Computed values

When Ti5Sb3 in P63/mcm, no. 193 is calculated with DFT (r2SCAN), the spin polarisation of the current, negative for the minority spin is -35 %, the lowest plasma frequency of any direction is 1.63 eV, the highest plasma frequency of any direction is 2.88 eV, the resistivity times mean free path is 27.9 10⁻¹⁶ Ω m², the resistivity times mean free path, along the best axis is 17.8 10⁻¹⁶ Ω m² and the resistivity times mean free path, along the worst axis is 39.0 10⁻¹⁶ Ω m².